First-principles data

r²SCAN molecular dynamics predicts that one impact of a neutral 50 eV Ar atom on Si(111), with one OH on each top Si atom (incident along the normal, on a line that passes 1.68 Å from O 1.7 Å above the top and 1.72 Å from Si at the top, slab at 0 K, at the moment of the greatest force on the projectile) (remark: one trajectory, not a mean) has a F_net on the projectile of 49.0 eV/Å, a projectile distance to the closest silicon atom of 1.47 angstrom and an instantaneous projectile kinetic energy of 13.06 eV.